{"compound": "TaVSe₅", "space_group": "I4mm", "system": "at 1.5 GPa", "method": "PBEsol", "V/N [Å³/atom]": 35.0}
{"compound": "CaPd₂As₂", "space_group": "I4/mmm", "system": "+3% biaxial strain in the (001) plane", "method": "PBEsol", "remark": "without LO-TO splitting", "ω_max(Γ) [cm^-1]": 235}
{"compound": "Ru₄GeSn", "space_group": "P6̄m2", "method": "PBEsol", "net spin moment [μB per atom]": 0.20}
{"compound": "Sc₃AlO₆", "space_group": "R3", "method": "PBE", "bulk modulus K [GPa]": 181}
{"compound": "La2InAl2Sb", "space_group": "Imm2", "system": "-3% biaxial strain in the (001) plane, other dimensions held", "method": "PBEsol", "ΔE vs. the undeformed cell [meV/atom]": 22.55, "mean in-plane normal stress in the tension-positive convention [GPa]": -4.857}
{"compound": "SnGeO₄", "space_group": "Cmmm", "system": "+1.5% uniaxial strain along [010], other dimensions held", "method": "PW91", "calculated direct gap E_g,dir [eV]": 0.528}
{"compound": "hydrophilite (CaCl₂)", "system": "-2% biaxial strain in the (100) plane", "method": "PBEsol", "maximum distance from Cl to its first-shell neighbors [angstrom]": 2.718, "perpendicular strain ε_⊥ along the (100) normal [%]": 2.344}
{"compound": "Mn4NiZn5", "space_group": "Cmmm", "system": "+1% biaxial strain in the (001) plane", "method": "PBEsol", "maximum distance from Mn to its first-shell neighbors [angstrom]": 3.047, "perpendicular strain ε_⊥ along the (001) normal [%]": -1.681}
{"compound": "Ge₂BiGaS₅", "space_group": "P3m1", "method": "GW (G0W0 from PBE)", "calculated electronic band gap [eV]": 0.66}
{"compound": "BiSb", "space_group": "R3m", "method": "PBEsol", "remark": "without LO-TO splitting", "ω_max(Γ) [cm^-1]": 115}
{"compound": "HfO₂", "space_group": "Pnma", "method": "GLLB-SC", "electron effective mass [m0]": 0.64}
{"compound": "Ta3Nb4N7", "space_group": "C2/m", "system": "at 3 GPa", "method": "PBEsol", "maximum distance from Ta to its first-shell neighbors [angstrom]": 2.174, "ΔV/V_0 [%]": -0.859}